{"formula": "Sb_6 cluster on the clean RuAl(110) surface", "case": "energetically best arrangement flat on the substrate", "xc": "GGA-PBEsol", "d_min(Sb-Sb) in the cluster [Å]": 3.15, "minimum distance to surface Ru atoms [Å]": 2.58, "overall charge state of the cluster from Bader charge analysis [e]": 0.07, "cluster net spin magnetic moment from Hirshfeld analysis [Bohr magnetons]": 0.0, "cluster–support adhesion energy, E_adh (gas-phase cluster fixed in the adsorbed geometry as reference, positive for binding) [eV]": 18.52}
{"formula": "Sb cluster with 5 atoms on Ag(111)", "case": "most stable three-dimensional or standing geometry", "xc": "r2SCAN+rVV10", "d_min(Sb-Sb) in the cluster [Å]": 2.84, "minimum distance to surface Ag atoms [Å]": 2.72, "overall charge state of the cluster from Bader charge analysis [e]": 0.10, "cluster net spin magnetic moment from Hirshfeld analysis [Bohr magnetons]": 0.0, "cluster–support adhesion energy, E_adh (gas-phase cluster fixed in the adsorbed geometry as reference, positive for binding) [eV]": 6.44}